DFT results

## (11-20)-oriented CuGeAsS surface (R3m), 9.6 Å slab
PBEsol results
surface energy: 0.62 J/m²

## (100)-oriented Co4PtNi8 surface (C2/m), 11.7 Å slab
SevenNet-0 (machine-learned potential) results
surface energy: 2.32 J/m²

## (111)-oriented L12 TmAl3 surface, 7.2 Å slab
r2SCAN results
remark: doubtful: the cell isn't fully relaxed
surface energy: 1.36 J/m²

## Pt3Si (Pnma), (001) surface, 11.0 Å film
HSE06 results
remark: doubtful: it includes the strain energy of another functional's geometry
surface energy: 1.84 J/m²